## the gas-phase dissociation SnCl3(NHtBu)⁻ → SnCl3⁻ + NHtBu
ωB97M-V//ωB97X-D3(BJ) results
remark: not checked against measurements
fragmentation energy at 0 K: 0.72 eV

## reaction Mo((CH3)3CNH)((CH3)3CN)(NH)* → Mo((CH3)3CN)2(NH)* + H* on Mo/N-terminated β-Mo2N(001)
RPBE//rev-vdW-DF2 results
remark: this method puts whole depositions too far uphill
energy of reaction with all species adsorbed separately: -0.06 eV

## GaN, Si at the N position, charge -1, atom: Ga with 3 N at 1.96 Å and 1 Si at 2.19 Å, 2.2 Å from the defect
PBEsol ΔSCF on r2SCAN geometries results
remark: such values missed their lab check, which had only other elements
ΔBE(Ga 2p) vs. defect-free bulk: -0.95 eV

## gaseous CH3CH(OH)CH2NCH2, N₂ bath gas at 100 Pa, reactant at 10 Pa
unimolecular rate theory on PBE0-D3(BJ) results
remark: the same calculation in ωB97M-V missed its lab check on main-group rates; faster routes may be missing
log k upper limit (base 10, k in s⁻¹) for total one-step unimolecular decomposition at 100 °C: -21.0
log k upper limit (base 10, k in s⁻¹) for total one-step unimolecular decomposition at 200 °C: -12.4
log k upper limit (base 10, k in s⁻¹) for total one-step unimolecular decomposition at 300 °C: -6.7
log k upper limit (base 10, k in s⁻¹) for total one-step unimolecular decomposition at 400 °C: -2.7
conservative (lower-bound) decomposition temperature, total one-step unimolecular rate of 0.01 s⁻¹: 420 °C